crystal & symmetry & system & functional & result \\
\hline
Cu$_2$HfSi$_2$ & I4/mmm & H interstitial & DFT (r2SCAN) & binding energy of one added H atom -1.50 eV; volume that one added H atom takes up 5.0 Å³; change of the cell's net moment with one H atom added 0.00 μB \\
PdPb$_2$Cl$_6$ & C2/m & Tl at the Pb position & the study of a defect (r²SCAN, against HSE06's band edges) & defect's formation energy in mid-gap, under the growth that favours it 0.48 eV \\